Calculated properties

| Formula | Space group | System | Method | Donor level (+/0) above E_v [eV] | Donor level (+/0) below E_c [eV] | Acceptor level (0/-) above E_v [eV] | Acceptor level (0/-) below E_c [eV] | Double acceptor level (-/2-) above E_v [eV] | Double acceptor level (-/2-) below E_c [eV] |
|---|---|---|---|---|---|---|---|---|---|
| silver copper aluminum selenide AgCuAl2Se4 | I-42m | Se self-interstitial | r2SCAN with HSE06 band edges | 0.49 | 1.26 | 1.61 | 0.13 | 1.73 | 0.01 |